Crystal & Symmetry & Case & Functional & Remark & Result \\
\hline
monoclinic Sc$_{2}$AlN$_{3}$ (scandium aluminum nitride) & C2/m, No. 12 & -4.5% strain along [100], no Poisson relaxation & DFT-PBEsol & doubtful & energy relative to the unstrained cell 33.03 meV/atom \\
RuPd2Ni3Si3 & Amm2 & +3% biaxial strain in the (001) plane, other dimensions held & SevenNet-l3i5 (machine-learned potential) & - & energy relative to the unstrained cell 28.85 meV/atom; mean in-plane stress, positive in tension 11.42 GPa \\
orthorhombic ScPb$_{2}$TaO$_{6}$ (scandium lead tantalum oxide) & Pmm2, No. 25 & (001) plane strained biaxially by +1% & MACE-MPA-0 (machine-learned potential) & - & energy relative to the unstrained cell 1.949 meV/atom; mean in-plane stress, positive in tension 2.203 GPa \\
rhombohedral ordered Ge$_{0.25}$Si$_{0.75}$ & R3m, No. 160 & (0001) plane strained biaxially by -2% & DFT (LDA) & - & energy relative to the unstrained cell 11.41 meV/atom; mean in-plane stress, positive in tension -4.692 GPa \\
tetragonal ordered InTe$_{0.5}$Se$_{0.25}$S$_{0.25}$ & I$\bar{4}$m2, No. 119 & (001) plane strained biaxially by +3% & DFT-PBEsol & doubtful & energy relative to the unstrained cell 13.24 meV/atom \\
orthorhombic ordered Mg$_{0.5}$Cd$_{0.5}$S$_{0.75}$Se$_{0.25}$ & Cmmm, No. 65 & (010) plane strained biaxially by +2% & DFT-PBE & - & energy relative to the unstrained cell 5.771 meV/atom; mean in-plane stress, positive in tension 2.313 GPa \\
monoclinic ordered AlTa$_{0.5}$Nb$_{0.5}$O$_{4}$ & Cm, No. 8 & (001) plane strained biaxially by -1% & DFT-PBE & - & energy relative to the unstrained cell 2.124 meV/atom; mean in-plane stress, positive in tension -2.589 GPa \\
wurtzite ZnO & - & +1.6% strain along [1$\bar{1}$00], no Poisson relaxation & Tersoff (force field) & - & energy relative to the unstrained cell 1.916 meV/atom; uniaxial stress, positive in tension 3.168 GPa \\